Simulation summary

The (010) surface of SnSi2 in Imm2 (6.1 Å film, hydrogen-capped) was studied in BLYP, where its computed band gap equals 1.2 eV. Pt substituting for Ni in hcp Ni in P63/mmc (2.78% Pt) was studied in PBEsol, where its density of states within about 0.4 eV of the Fermi level equals 1.636 states/eV per atom, its spin polarisation near the Fermi level equals -69.66 %, its net spin moment of the cell equals 23.02 μB and its largest spin moment on one atom equals 0.665 μB. Within r2SCAN, a neutral missing hydrogen atom (v_H) in a sheet of LiOH (24-atom host supercell, chemical potentials taken from the elemental phases) is found to have a defect formation energy of 3.0 eV. Within PBEsol, W₂Mo₂Ge₃Si₅ in Pm is found to have a lattice constant a of 4.592 Å, a lattice constant b of 4.584 Å and a lattice constant c of 7.944 Å. Within HSE06, the (112̄0) surface plane of 3R-LaCuO₂ (7.7 Å slab) is found to have a computed band gap of 3.4 eV. Experimentally, NbB2 (phase not stated) has a band gap of 0 eV (metallic, no gap). NbB₂ in Cmmm was studied in PBEsol, where its computed band gap equals 0.0 eV. La₂ScInO₆ in P2₁/c was studied in MACE-MPA-0 (machine-learned potential) (remark: without LO-TO splitting), where its top optical phonon equals 593 cm-1. Within PBEsol, the (101) surface of Ni2B in I4/mcm (6.4 Å film) is found to have a work function of 5.0 eV.